AcH2F6 [C2/m]
functional: r²SCAN
m*_DOS (electrons): 9.9 m_e
conduction band effective density of states Nc at 300 K: 7.8e+20 cm^-3
hole effective mass: 3.0 m_e
mh* (DOS): 2.5 m_e
hole effective density of states (Nv) at 300 K: 1e+20 cm^-3
E(VB) − E(VB−1) in the spin channel of the valence-band maximum: 0.19 eV

VAsO4 [Pnna]
functional: r²SCAN
m*_DOS (electrons): 3.8 m_e
conduction band effective density of states Nc at 300 K: 1.8e+20 cm^-3
E_CB2 − E_CB1: 0.00 eV
hole effective mass: 2.6 m_e
mh* (DOS): 4.3 m_e
hole effective density of states (Nv) at 300 K: 2.2e+20 cm^-3

Ba2Cu7(AsO4)6 [P-1]
functional: r²SCAN
m*_DOS (electrons): 8.1 m_e
conduction band effective density of states Nc at 300 K: 5.8e+20 cm^-3
energy offset of the next same-spin conduction band: 0.03 eV
absolute energy difference between the majority- and minority-spin conduction band edges: 0.02 eV
hole effective mass: 14 m_e
mh* (DOS): 5.9 m_e

BaGdCuSe2S [Cmcm]
functional: r2SCAN+rVV10
m*_DOS (electrons): 0.59 m_e
conduction band effective density of states Nc at 300 K: 1.1e+19 cm^-3
energy offset of the next same-spin conduction band: 0.51 eV
hole effective mass: 0.89 m_e
mh* (DOS): 0.95 m_e
hole effective density of states (Nv) at 300 K: 2.3e+19 cm^-3

SiP [R3m]
functional: r2SCAN+rVV10
m*_DOS (electrons): 1.2 m_e
conduction band effective density of states Nc at 300 K: 3.5e+19 cm^-3
E_CB2 − E_CB1: 0.75 eV
hole effective mass: 0.43 m_e
mh* (DOS): 1.0 m_e
hole effective density of states (Nv) at 300 K: 2.6e+19 cm^-3

OsSi4As4 [P1]
functional: r²SCAN
m*_DOS (electrons): 1.4 m_e
conduction band effective density of states Nc at 300 K: 4e+19 cm^-3
E_CB2 − E_CB1: 0.20 eV
hole effective mass: 1.0 m_e
mh* (DOS): 1.0 m_e
hole effective density of states (Nv) at 300 K: 2.7e+19 cm^-3

Ag3BiS3 [R3c]
functional: r²SCAN
m*_DOS (electrons): 1.3 m_e
conduction band effective density of states Nc at 300 K: 3.5e+19 cm^-3
E_CB2 − E_CB1: 0.31 eV
hole effective mass: 0.52 m_e
mh* (DOS): 0.52 m_e
hole effective density of states (Nv) at 300 K: 9.5e+18 cm^-3

Ta4Co5Sb5 [I-4]
functional: r²SCAN
m*_DOS (electrons): 4.1 m_e
conduction band effective density of states Nc at 300 K: 2.1e+20 cm^-3
E_CB2 − E_CB1: 0.02 eV
hole effective mass: 2.4 m_e
mh* (DOS): 7.1 m_e
hole effective density of states (Nv) at 300 K: 4.8e+20 cm^-3

YInO3 [Pnma]
functional: r²SCAN
m*_DOS (electrons): 0.39 m_e
conduction band effective density of states Nc at 300 K: 6.2e+18 cm^-3
E_CB2 − E_CB1: 2.07 eV
hole effective mass: 1.4 m_e
mh* (DOS): 1.5 m_e
hole effective density of states (Nv) at 300 K: 4.5e+19 cm^-3

C11H12N2O3S [P-1]
functional: r2SCAN+rVV10
m*_DOS (electrons): 7.5 m_e
conduction band effective density of states Nc at 300 K: 5.2e+20 cm^-3
E_CB2 − E_CB1: 0.01 eV
hole effective mass: 32 m_e
mh* (DOS): 15 m_e
hole effective density of states (Nv) at 300 K: 1.4e+21 cm^-3

KNa2LaBr6 [R3]
functional: r2SCAN+rVV10
m*_DOS (electrons): 45 m_e
conduction band effective density of states Nc at 300 K: 7.7e+21 cm^-3
E_CB2 − E_CB1: 0.04 eV
hole effective mass: 17 m_e
mh* (DOS): 19 m_e
hole effective density of states (Nv) at 300 K: 2e+21 cm^-3

Na3RhCl6 [P-31c]
functional: r²SCAN
m*_DOS (electrons): 8.1 m_e
conduction band effective density of states Nc at 300 K: 5.7e+20 cm^-3
E_CB2 − E_CB1: 0.00 eV
hole effective mass: 7.3 m_e
mh* (DOS): 16 m_e
hole effective density of states (Nv) at 300 K: 1.7e+21 cm^-3